At the r2SCAN meta-GGA level, orthorhombic Mn2GaB2 (space group No. 65) shows a normalized volume derivative of the magnetic moment, (V/M)(dM/dV) of 1.51 and a bulk modulus under hydrostatic loading of 127 GPa.
According to r2SCAN meta-GGA, monoclinic La6Co3Zn (space group No. 11) has a μ_0M_s of 0.039 T and an electron spin polarisation at ε_F of -3 %.
According to r2SCAN meta-GGA, tetragonal Rb2KPdF6 (space group No. 87) has a total magnetic moment per atom of 0.00 μB/atom.
At the r2SCAN meta-GGA level, orthorhombic Pd6Cu2Ga (space group No. 69) shows a formation enthalpy of -0.30 eV per atom.
According to r²SCAN+rVV10, MgCd3Te4 (space group Amm2) has an effective hole mass parallel to a of 0.54 m0, a hole effective mass along c of 0.67 m0 and an effective hole mass parallel to b of 0.86 m0.
At the r²SCAN+rVV10 shifted to the HSE06 gap level, triclinic C13H16ClCuN3O3 (space group No. 2) shows a refractive index at 589 nm for light polarized at 26° to a of 1.55, a refractive index at 589 nm at 37° to the c axis of 1.86 and a 589 nm refractive index along an indicatrix axis inclined at 36° to b of 1.97.
At the r2SCAN meta-GGA level, tetragonal La2Ir4GeP3 (space group No. 115) shows an intensity reflection coefficient at 450 nm of 41 %, an intensity reflection coefficient at 550 nm of 42 %, an intensity reflection coefficient at 633 nm of 45 % and an intensity reflection coefficient at 650 nm of 45 %.
According to r2SCAN meta-GGA, La3NiCu2 (space group Pnma) has a principal EFG component V_zz at the Ni site of 5.96 ×10²¹ V/m², an electric field gradient asymmetry η at the nickel nucleus of 0.36, a magnitude of the Ni quadrupole coupling constant of 23.3 MHz and a highest-frequency Ni NQR line of 11.9 MHz.
At the r2SCAN meta-GGA level, tetragonal Ca2Ir3CuSn4 (space group No. 115) shows a bulk resistivity times mean free path along the axis where the product is largest of 28.2 ×10⁻¹⁶ Ω m².
According to r2SCAN meta-GGA, tetragonal ZrCoGe (space group No. 129) has a mean-field critical temperature of 253 K, a Curie–Weiss θ of 253 K and a total magnon bandwidth W_mag of 326 meV.
According to r²SCAN+U, tetragonal Tl2CuCdF6 (space group No. 139) has a 4d orbital population per Cd atom (occupied states) of 9.9, an occupied Cd 4d band center relative to the valence band maximum of -5.99 eV, a 2p orbital population per F atom (occupied states) of 5.7 and an occupied F 2p band center relative to the valence band maximum of -2.85 eV.
At the HSE06 hybrid DFT level, triclinic MgCrV(PO4)2F2 (space group No. 1) shows a largest magnitude of the magnetisation integrated over one Cr-centred atomic sphere of 2.39 Bohr magnetons and a largest magnitude of the magnetisation integrated over one V-centred atomic sphere of 1.49 Bohr magnetons.
According to r2SCAN meta-GGA, rhombohedral Zr6NS (space group No. 155) has a volume per atom of 20.1 A^3/atom.
According to r2SCAN meta-GGA, ZrCuSi2 (space group I4/mmm) has a bulk resistivity times mean free path along the axis where the product is largest of 29.8 ×10⁻¹⁶ Ω m².
According to r2SCAN meta-GGA, monoclinic CsMgCl3·6H2O (space group No. 15) has a shear elastic modulus of 8.6 GPa, a Young's modulus E of 22.3 GPa, a negative ratio of transverse to axial strain of 0.30, a calculated density of 2.00 g/cm³, a bulk modulus under hydrostatic loading of 18.2 GPa and an A_U of 0.20.
At the r²SCAN+rVV10 level, triclinic C11H16Cl2N2O2Zn (space group No. 2) shows a minimum hydrogen–oxygen bond distance d_min of 0.97 Å, a minimum nitrogen–hydrogen bond distance d_min of 1.03 Å, a minimum hydrogen–carbon bond distance d_min of 1.08 Å, a minimum nitrogen–carbon bond distance d_min of 1.29 Å, a minimum carbon–oxygen bond distance d_min of 1.31 Å and a shortest C–C bond length of 1.38 Å.
At the r2SCAN meta-GGA level, ScRu2Al2 (space group P4/mbm) shows a λ_dip (reflectance) of 420 nm and a reflectivity at the dip of 37 %.
According to r2SCAN meta-GGA, rhombohedral Mg2PtCu3 (space group No. 166) has a CIE 1976 lightness of 84, a CIELAB red-green coordinate a* of 5, a CIE b* of 5 and a CIELAB chroma of 7.
At the r2SCAN meta-GGA level, Ca2Ag6Sn (space group C2/m) shows an imaginary part of the interband dielectric function at 3 eV of 5.5 and an imaginary part of the interband dielectric function at 5 eV of 4.5.
At the r²SCAN shifted to the HSE06 gap level, tetragonal AgBi(SeO4)2 (space group No. 82) shows a refractive index for 589 nm light polarised normal to the c axis of 2.14 and an index of refraction along c at a wavelength of 589 nm of 2.12.
According to r²SCAN+U shifted to the HSE06 gap, orthorhombic perovskite thulium orthoferrite (remark: 4f levels left out) has a direct absorption edge (α = 1 μm⁻¹) of 3.73 eV, a calculated offset of the absorption onset above the band gap of 0.06 eV, a direct absorption edge (α = 10 μm⁻¹) of 3.94 eV, a direct optical absorption coefficient α at λ = 589 nm of 0.00 per μm and an ideal solar cell efficiency for a 0.5 μm thick absorber with direct absorption only of 0.5 %.
At the r²SCAN+U level, trigonal K3WCl2F6 (space group No. 164) shows a formation enthalpy of -2.68 eV per atom.
At the r2SCAN meta-GGA level, ScCo3B (space group Pm-3m) shows a real dielectric function ε_1(633 nm) of 2.0 and an imaginary relative permittivity (2nk) at 633 nm of 24.
According to r2SCAN meta-GGA, trigonal La2O2Se (lanthanum oxyselenide) (space group No. 164) has a CBM effective mass of 1.00 m0.
According to HSE06 hybrid DFT, monoclinic K3Tm(PO4)2 (space group No. 11) (remark: 4f levels left out) has a calculated E_g^dir of 7.15 eV.
At the r²SCAN shifted to the HSE06 gap level, RbTl2CdF5 (space group Immm) shows a direct absorption edge (α = 1 μm⁻¹) of 4.70 eV, a calculated offset of the absorption onset above the band gap of 0.23 eV, a direct absorption edge (α = 10 μm⁻¹) of 4.98 eV, a direct optical absorption coefficient α at λ = 589 nm of 0.00 per μm and an ideal solar cell efficiency for a 0.5 μm thick absorber with direct absorption only of 0.0 %.
According to r2SCAN meta-GGA, monoclinic Ba2HgB2S6 (space group No. 12) has an effective hole mass parallel to b of 0.26 m0, a m_h* (⊥ ab plane) of 1.7 m0 and an effective hole mass parallel to a of 11 m0.
According to r2SCAN meta-GGA, trigonal La2H2TeS (space group No. 164) has an electron mass m* in the basal (ab) plane of 0.38 m0 and an electron effective mass m_e* along the c direction of 0.63 m0.
According to r2SCAN meta-GGA, Nb3O7F (space group Cm) has an average Bader charge of Nb of 2.91 e, an average Bader charge of O of -1.14 e and an average Bader charge of F of -0.74 e.
At the r2SCAN meta-GGA level, monoclinic NaPbTi2O6 (space group No. 15) shows a principal EFG component V_zz at the Na site of -1.10 ×10²¹ V/m², an electric field gradient asymmetry η at the sodium nucleus of 0.69, a magnitude of the Na quadrupole coupling constant of 2.77 MHz, a highest-frequency Na NQR line of 1.49 MHz, a principal EFG component V_zz at the Pb site of 8.92 ×10²¹ V/m² and an electric field gradient asymmetry η at the lead nucleus of 0.94.
According to r²SCAN+U, BaCo4InO7 (space group P1) has a bulk modulus B_0 of 131 GPa.
At the r2SCAN meta-GGA level, rhombohedral K2Sr(SO4)2 (potassium strontium sulfate) (space group No. 166) shows a principal EFG component V_zz at the K site of -0.41 ×10²¹ V/m², an electric field gradient asymmetry η at the potassium nucleus of 0.00, a magnitude of the K quadrupole coupling constant of 0.603 MHz, a highest-frequency K NQR line of 0.302 MHz, a principal EFG component V_zz at the Sr site of -8.11 ×10²¹ V/m² and an electric field gradient asymmetry η at the strontium nucleus of 0.00.